compound, symmetry, theory, result, observed
cubic antiperovskite Rb3AuO, -, PBEsol, shear modulus (Hill average) 10.07 GPa; Young's modulus (Hill average) 25.42 GPa; elastic constant C11 38.92 GPa; elastic constant C12 7.30 GPa; elastic constant C44 7.38 GPa; Poisson's ratio (Hill average) 0.263, -
ScGeTe3, "P-31m, No. 162", rVV10, shear modulus (Hill average) 15.85 GPa; Young's modulus (Hill average) 39.99 GPa; elastic constant C11 70.79 GPa; elastic constant C12 18.96 GPa; elastic constant C13 14.13 GPa, -
CaSWO6, "P3, No. 143", PBEsol, shear modulus (Hill average) 27.42 GPa; Young's modulus (Hill average) 70.77 GPa; elastic constant C11 110.8 GPa; elastic constant C12 51.54 GPa; elastic constant C13 35.83 GPa, -
BaSrSc2Te6, Cm, PBEsol, shear modulus (Hill average) 11.17 GPa; Young's modulus (Hill average) 29.11 GPa; highest zone-centre vibration of the computed cell 222.5 cm⁻¹; energy of mixing from BaScTe3 and SrScTe3 in the C2/m structure 2.415 meV/atom; Poisson's ratio (Hill average) 0.303; longitudinal speed of sound in a polycrystal 2.802 km/s, -
Mo2Co, "I4/mcm, No. 140", PET-OMat-S (machine-learned potential), shear modulus (Hill average) 92.59 GPa; Young's modulus (Hill average) 246.5 GPa; elastic constant C11 351.7 GPa; elastic constant C12 201.4 GPa; elastic constant C13 177.6 GPa; elastic constant C33 369.4 GPa, -
Hg4S2SeTe, C2/m, PET-OMat-S (machine-learned potential), shear modulus (Hill average) 15.85 GPa; Young's modulus (Hill average) 43.06 GPa; Poisson's ratio (Hill average) 0.358; longitudinal speed of sound in a polycrystal 2.802 km/s; transverse speed of sound in a polycrystal 1.316 km/s; elastic Debye temperature 152.2 K, -
FrScO2, "P63/mmc, No. 194", PET-MAD-S 1.6 (machine-learned potential), shear modulus (Hill average) 44.47 GPa; Young's modulus (Hill average) 118.1 GPa; elastic constant C11 206.9 GPa; elastic constant C12 84.25 GPa; elastic constant C13 48.37 GPa; elastic constant C33 257.3 GPa, -
InGa5As6, "R3, No. 146", PET-MAD-S 1.6 (machine-learned potential), shear modulus (Hill average) 37.40 GPa; Young's modulus (Hill average) 93.26 GPa; elastic constant C11 116.2 GPa; elastic constant C12 40.92 GPa; elastic constant C13 25.45 GPa; elastic constant C33 136.5 GPa, -
Ag2HgSiTe4, I-42m, PBEsol, shear modulus (Hill average) 14.56 GPa; Young's modulus (Hill average) 39.71 GPa; elastic constant C11 60.80 GPa; elastic constant C12 41.12 GPa; elastic constant C13 43.16 GPa; elastic constant C33 58.82 GPa, -
chalcopyrite LiInS2, "I-42d, No. 122", PET-OMat-S+D3(BJ) (machine-learned potential), shear modulus (Hill average) 16.81 GPa; Young's modulus (Hill average) 44.49 GPa; elastic constant C11 52.84 GPa; elastic constant C12 33.58 GPa; elastic constant C13 36.97 GPa; elastic constant C33 59.05 GPa, -
YRh3P, "I4mm, No. 107", PET-OMAD-S (machine-learned potential), shear modulus (Hill average) 60.03 GPa; Young's modulus (Hill average) 161.7 GPa; elastic constant C11 228.6 GPa; elastic constant C12 133.3 GPa; elastic constant C13 149.7 GPa; elastic constant C33 265.1 GPa, -
MoWFe8, "Cmmm, No. 65", EAM (force field), shear modulus (Hill average) 86.36 GPa; Young's modulus (Hill average) 224.2 GPa; highest zone-centre vibration of the computed cell 304.1 cm⁻¹; energy of mixing from MoFe4 and WFe4 in the I4/mmm structure 5.468 meV/atom; Poisson's ratio (Hill average) 0.298; longitudinal speed of sound in a polycrystal 5.564 km/s, -
LaYSe4, "C2/m, No. 12", r2SCAN, shear modulus (Hill average) 20.41 GPa; Young's modulus (Hill average) 54.88 GPa; highest zone-centre vibration of the computed cell 283.1 cm⁻¹; Poisson's ratio (Hill average) 0.344; longitudinal speed of sound in a polycrystal 4.040 km/s; transverse speed of sound in a polycrystal 1.969 km/s, -
NbW2Mo3, "Amm2, No. 38", PET-OMAD-S (machine-learned potential), shear modulus (Hill average) 92.90 GPa; Young's modulus (Hill average) 248.3 GPa; Poisson's ratio (Hill average) 0.336; longitudinal speed of sound in a polycrystal 5.357 km/s; transverse speed of sound in a polycrystal 2.661 km/s; elastic Debye temperature 354.4 K, -
CuGaS2, "Cc, No. 9", PET-OMAD-S (machine-learned potential), shear modulus (Hill average) 34.09 GPa; Young's modulus (Hill average) 89.99 GPa; Poisson's ratio (Hill average) 0.320; longitudinal speed of sound in a polycrystal 5.356 km/s; transverse speed of sound in a polycrystal 2.757 km/s; elastic Debye temperature 349.0 K, CuGaS2 (I-42d): Debye temperature = 356 K (T to 0 K limit)
Ag10InSn, "C2/m, No. 12", PET-OMAD-S (machine-learned potential), shear modulus (Hill average) 28.65 GPa; Young's modulus (Hill average) 78.43 GPa; highest zone-centre vibration of the computed cell 169.8 cm⁻¹; energy of mixing from Ag5Sn and Ag5In in the Cmmm structure 1.310 meV/atom; Poisson's ratio (Hill average) 0.369; longitudinal speed of sound in a polycrystal 3.642 km/s, -